Calculated properties

Task: estimate the r2SCAN result for Cd2GeAs4 [Pnma] (600 K).
Answer: lattice contribution to the thermal conductivity 1.4 W/m-K, lattice thermal conductivity κl in the absence of isotopic disorder 1.5 W/m-K, lattice thermal conductivity κL for 100 nm grains 0.95 W/m-K, phonon thermal diffusivity 0.88 mm²/s, isochoric heat capacity per unit volume 1.65 MJ/(m³ K) and anharmonic phonon linewidth as a percentage of phonon frequency (weighted by heat capacity) 4.0